UCuAs2 (space group P4/nmm), +1% biaxial strain in the (001) plane | PBEsol | strain along the (001) plane normal -1.271 %
RuCo2CuAl4 (space group I4/mmm), +1.5% biaxial strain in the (001) plane | r2SCAN | strain along the (001) plane normal -1.924 %